We ran r²SCAN+rVV10 on Au1 Sb1 (Pmma) and found that its atomic volume is 22.3 A^3/atom.
When kesterite-type CZGeS is calculated with HSE06+D3, the atomic volume is 18.1 A^3/atom.